Computed values

compound; symmetry; case; functional; remark; lowest direct QP gap from one-shot GW starting from r2SCAN [eV]; smallest vertical gap minus band gap by single-shot GW on r2SCAN orbitals [eV]; measured
antifluorite Mg2Si; -; start: r²SCAN; G0W0 from r2SCAN; -; 2.71; 1.93; smallest direct gap = 2.1 eV (fluorite, Γ15 to Γ1 transition, from optical spectra)
tetragonal Be4CdTe5; No. 82; start: r²SCAN; G0W0 from r2SCAN; -; 3.77; 0.41; -
cubic Cd3MgTe4; No. 215; start: r²SCAN; G0W0 from r2SCAN; -; 2.38; 0.00; -
pyrochlore O7Sm2Sn2; -; start: r²SCAN; G0W0 from r2SCAN; 4f levels left out; 5.07; 0.00; -
orthorhombic Na2P2Si; No. 72; start: r²SCAN; G0W0 from r2SCAN; -; 2.47; 0.43; -
trigonal GaO6TeY; No. 163; start: r²SCAN; G0W0 from r2SCAN; -; 6.17; 0.08; -
zinc-blende AlAs; -; start: r²SCAN; G0W0 from r2SCAN; -; 3.19; 0.74; smallest direct gap = 3.02 eV (zincblende, 300 K)
DyAgO2; R-3m; -; G0W0 from r2SCAN; 4f levels left out; 4.62; 0.40; -
Ge2As2Se5; P-3m1; start: r²SCAN; G0W0 from r2SCAN; -; 0.76; 0.00; -
monoclinic In3S6Y; No. 11; start: r²SCAN; G0W0 from r2SCAN; -; 2.41; 0.23; -
hexagonal La2O9Si3; No. 176; start: r²SCAN; G0W0 from r2SCAN; -; 8.02; 0.24; -
double perovskite Ba2InO6Ta; -; start: r²SCAN; G0W0 from r2SCAN; -; 6.39; 0.00; -